DFT results

r2SCAN meta-GGA run on tetragonal CdAl2GeAs4 in I-42m finished: theoretical density = 4.67 g/cm^3, cohesive energy (E_coh) = 3.33 eV per atom
r2SCAN meta-GGA run on AgAu2Sc2InO6 in C2/m finished: theoretical density = 7.86 g/cm^3, ΔE vs. competing phases = 17 meV atom⁻¹, cohesive energy (E_coh) = 5.14 eV per atom